Within PBE+D3(BJ), Ga5Al3Se8 (space group P3m1) (+1.12% shear deformation between [1-100] and [0001]) is found to have a total energy per atom referenced to zero strain of 0.089 meV atom⁻¹ and a σ_shear of 0.106 GPa.
Hf3Ni2Si3 (space group Cmcm) (under biaxial strain of +0.8% in the (010) plane) was studied in SevenNet-0 (machine-learned potential), where its total energy per atom referenced to zero strain equals 0.805 meV atom⁻¹ and its mean biaxial stress (tension positive) equals 1.017 GPa.
Within PET-OMAD-S (machine-learned potential), L12 Pd3Au (space group Pm-3m) (under biaxial strain of +1% in the (110) plane) is found to have a total energy per atom referenced to zero strain of 2.079 meV atom⁻¹ and a mean biaxial stress (tension positive) of 2.239 GPa.
InGaPAs (space group R3m) (under biaxial strain of -1.5% in the (0001) plane) was studied in MACE-MPA-0 (machine-learned potential), where its total energy per atom referenced to zero strain equals 4.960 meV atom⁻¹ and its mean biaxial stress (tension positive) equals -2.149 GPa.
VSbO5 (space group Amm2) (+6.75% shear strain between [001] and [010]) was studied in LDA, where its total energy per atom referenced to zero strain equals 0.978 meV atom⁻¹ and its σ_shear equals 0.649 GPa.
Within GFN1-xTB (tight binding), GaAlP2 (space group R3m) (under biaxial strain of -1.2% in the (0001) plane) is found to have a total energy per atom referenced to zero strain of 3.059 meV atom⁻¹ and a mean biaxial stress (tension positive) of -1.901 GPa.
Within MACE-MPA-0 (machine-learned potential), TaCo6Ge6 (space group P6/mmm) (+2% [1-100] uniaxial strain, lateral dimensions fixed) is found to have a total energy per atom referenced to zero strain of 4.661 meV atom⁻¹ and a uniaxial stress σ (positive in tension) of 5.584 GPa.
Ba2TaSnO6 (space group P4/mmm) (+3.6% biaxial strain in (001), no Poisson relaxation) was studied in SevenNet-l3i5 (machine-learned potential), where its total energy per atom referenced to zero strain equals 31.81 meV atom⁻¹ and its mean biaxial stress (tension positive) equals 8.820 GPa.
Within CHGNet 0.3.0+D3(BJ) (machine-learned potential), Cu3AgBr4 (space group P-43m) (+2% biaxial strain in (001), no Poisson relaxation) is found to have a total energy per atom referenced to zero strain of 5.351 meV atom⁻¹ and a mean biaxial stress (tension positive) of 1.737 GPa.
Within r²SCAN, Ga3AsSb2 (space group P3m1) (under biaxial strain of +3% in the (0001) plane) is found to have a total energy per atom referenced to zero strain of 18.23 meV atom⁻¹ and a mean biaxial stress (tension positive) of 3.490 GPa.
NiCuAl2 (space group P2/m) (under biaxial strain of +0.5% in the (001) plane) was studied in EAM (force field) (remark: doubtful: it relaxed to a cell whose proportions differ from the given one's by over 8%), where its total energy per atom referenced to zero strain equals 0.363 meV atom⁻¹ and its mean biaxial stress (tension positive) equals 0.816 GPa.
Within PET-OMat-S (machine-learned potential), BaSrTi2O6 (space group P4/mmm) ([001] axis strained uniaxially by +0.75%) is found to have a total energy per atom referenced to zero strain of 0.512 meV atom⁻¹ and a uniaxial stress σ (positive in tension) of 1.717 GPa.
Within PET-MAD-S 1.6+D3(BJ) (machine-learned potential), Mo2S3Se (space group P3m1) ([0001] axis strained uniaxially by -3%) is found to have a total energy per atom referenced to zero strain of 3.183 meV atom⁻¹ and a uniaxial stress σ (positive in tension) of -1.924 GPa.
Within r²SCAN, rock-salt ScN (space group Fm-3m) (+1% uniaxial strain along [001]) is found to have a total energy per atom referenced to zero strain of 1.262 meV atom⁻¹ and a uniaxial stress σ (positive in tension) of 3.484 GPa.
Within PET-OMat-S (machine-learned potential), a sheet of GeBiSbSe4 (-1.2% biaxial strain in its plane) is found to have a total energy per atom referenced to zero strain of 1.537 meV atom⁻¹ and an average in-plane stress σ_2D (+ tensile, − compressive) of -1.012 N/m.
HfZrS4 (space group P-3m1) (under biaxial strain of -1.2% in the (0001) plane) was studied in PET-MAD-S 1.6+D3(BJ) (machine-learned potential), where its total energy per atom referenced to zero strain equals 3.248 meV atom⁻¹ and its mean biaxial stress (tension positive) equals -1.960 GPa.
Cd3HgSe2Te2 (space group Pmm2) (-3% biaxial strain in the (001) plane, other dimensions held) was studied in PBE, where its total energy per atom referenced to zero strain equals 17.07 meV atom⁻¹ and its mean biaxial stress (tension positive) equals -2.920 GPa.
Within GFN1-xTB (tight binding), WMo3S8 (space group P-6m2) (under biaxial strain of +1% in the (0001) plane) (remark: doubtful: it relaxed to a cell whose proportions differ from the given one's by over 8%) is found to have a total energy per atom referenced to zero strain of 2.174 meV atom⁻¹ and a mean biaxial stress (tension positive) of 1.949 GPa.
AlInN2 (space group R3m) (-1% biaxial strain in the (0001) plane) was studied in PET-OMAD-S (machine-learned potential), where its total energy per atom referenced to zero strain equals 2.675 meV atom⁻¹ and its mean biaxial stress (tension positive) equals -3.348 GPa.
Sb2S3 (space group C2/m) (-1.5% biaxial strain in the (001) plane) was studied in vdW-DF-C09, where its total energy per atom referenced to zero strain equals 2.681 meV atom⁻¹ and its mean biaxial stress (tension positive) equals -1.282 GPa.
TiMoSi4 (space group F222) ([001] axis strained uniaxially by +1.5%) was studied in PET-OMat-S (machine-learned potential), where its total energy per atom referenced to zero strain equals 3.419 meV atom⁻¹ and its uniaxial stress σ (positive in tension) equals 5.209 GPa.
Within PBEsol, a sheet of ScTeCl (+3% equibiaxial in-plane strain) is found to have a total energy per atom referenced to zero strain of 11.65 meV atom⁻¹ and an average in-plane stress σ_2D (+ tensile, − compressive) of 1.393 N/m.
Within PBEsol, Sr2ZrTiO6 (space group I4/m) ([110] axis strained uniaxially by -1.5%) is found to have a total energy per atom referenced to zero strain of 2.567 meV atom⁻¹ and a uniaxial stress σ (positive in tension) of -4.101 GPa.
Within PBE+D3(BJ), Mo2S3Te (space group P3m1) (-1.5% uniaxial strain along [0001]) is found to have a total energy per atom referenced to zero strain of 1.176 meV atom⁻¹ and a uniaxial stress σ (positive in tension) of -1.183 GPa.
A sheet of NbSe2 (+0.75% equibiaxial in-plane strain) was studied in MACE-MPA-0 (machine-learned potential), where its total energy per atom referenced to zero strain equals 1.110 meV atom⁻¹ and its average in-plane stress σ_2D (+ tensile, − compressive) equals 0.668 N/m.
GeSi2O6 (space group C222) ([001] axis strained uniaxially by +3%) was studied in rigid-ion Morse (force field), where its total energy per atom referenced to zero strain equals 3.774 meV atom⁻¹ and its uniaxial stress σ (positive in tension) equals 2.833 GPa.
Within PBE, cubic NaTaO3 (+1.5% shear deformation between [110] and [001]) is found to have a total energy per atom referenced to zero strain of 0.708 meV atom⁻¹ and a σ_shear of 1.186 GPa.
cubic BaZrO3 (space group Pm-3m) ([111] axis strained uniaxially by +2.4%) was studied in rigid-ion Morse (force field), where its total energy per atom referenced to zero strain equals 5.619 meV atom⁻¹ and its uniaxial stress σ (positive in tension) equals 5.101 GPa.
Within PET-MAD-S 1.6 (machine-learned potential), Be2Zn3S4Se (space group R3m) ([11-20] axis strained uniaxially by +2.4%) is found to have a total energy per atom referenced to zero strain of 3.360 meV atom⁻¹ and a uniaxial stress σ (positive in tension) of 2.459 GPa.
Within SevenNet-l3i5 (machine-learned potential), Fe6CoPt (space group P4/mmm) (-3.6% [110] uniaxial strain, lateral dimensions fixed) is found to have a total energy per atom referenced to zero strain of 14.85 meV atom⁻¹ and a uniaxial stress σ (positive in tension) of -10.94 GPa.
ZnSiO3 (space group R32) (under biaxial strain of +1% in the (0001) plane) was studied in PBEsol, where its total energy per atom referenced to zero strain equals 2.599 meV atom⁻¹ and its mean biaxial stress (tension positive) equals 5.030 GPa.
Within PET-MAD-S 1.6 (machine-learned potential), Sc4AlN5 (space group R-3m) (under biaxial strain of -2.4% in the (0001) plane) is found to have a total energy per atom referenced to zero strain of 20.75 meV atom⁻¹ and a mean biaxial stress (tension positive) of -13.54 GPa.